compound, space group, system, theory, result
ZnAgAu₂, "P4/mmm, No. 123", -, DFT-LDA, lowest optical phonon at the zone centre (negative if imaginary) 78.01 cm⁻¹
chalcopyrite Ga₀.₅Al₀.₅N, -, -0.75% biaxial strain in the (001) plane, r²SCAN, "energy relative to the unstrained cell 1.182 meV/atom; mean in-plane stress, positive in tension -2.178 GPa"
K₃RbN₄F₂, "Cm, No. 8", at 5 GPa, DFT-LDA, volume 15.5 Å³ per atom
Ga₂Cr₂YC, "P4/mmm, No. 123", -, GGA-PBEsol, formation energy -0.37 eV per atom